Simulation summary

Q: What does DFT-r2SCAN give for ordered Sn0.5Ge0.5 (R-3m) (-1% (0001) biaxial strain)?
A: The strain normal to the (0001) plane is 0.549 %.

Q: What does DFT-r2SCAN give for ordered InP0.2Sb0.8 (R3m) (+3% (0001) biaxial strain)?
A: The strain normal to the (0001) plane is -1.702 %.

Q: What does DFT-r2SCAN give for CdZnSe2 (R3m) (+2% biaxial strain in the (0001) plane)?
A: The strain normal to the (0001) plane is -1.491 %.

Task: estimate the r2SCAN+D3(BJ) result for ordered Hf0.5Zr0.5SeTe (P-3m1) (-1% (0001) biaxial strain).
Answer: strain normal to the (0001) plane 0.446 %

Task: estimate the DFT-HSE06 result for MoSiGe (P3212) (-0.75% (0001) biaxial strain).
Answer: strain normal to the (0001) plane 0.459 %

Task: estimate the r2SCAN+D3(BJ) result for InS (R-3m) (-2% (0001) biaxial strain).
Answer: strain normal to the (0001) plane 1.401 %

Q: What does DFT-r2SCAN give for NiPdO2 (R-3m) (+0.5% (0001) biaxial strain)?
A: The strain normal to the (0001) plane is -0.271 %.

Q: What does DFT-HSE06 give for Hf2N2Se (P63/mmc) (+0.75% (0001) biaxial strain)?
A: The strain normal to the (0001) plane is -0.514 %.